Calculated properties

| compound | method | remark | result |
|---|---|---|---|
| a single Cu adatom on Cu(111) under 1.5% of biaxial compression | GGA-PBEsol | not checked against measurements | Ed (hopping, easiest direction) 0.053 eV |
| single molybdenum adatom on Ru(0001) whose surface layer is a quarter Cr | RPBE | not checked against measurements; the added element's arrangement is assumed | Ed (hopping, easiest direction) 0.795 eV |
| single Mo adatom on a single pseudomorphic layer of Ta on W(110) | GGA-PBEsol | not checked against measurements; the added element's arrangement is assumed | Ed (hopping, easiest direction) 0.517 eV |
| single ruthenium adatom on Mo(110) whose surface layer is a quarter Bi | r2SCAN+rVV10 | not checked against measurements; the adatom is metastable, as it's lower once it enters or rearranges the surface; it may sink or react before it hops; the adatom is partly embedded, or the surface buckles under it; the added element's arrangement is assumed | Ed (hopping, easiest direction) 1.308 eV; Ea for exchange with a surface atom 0.184 eV |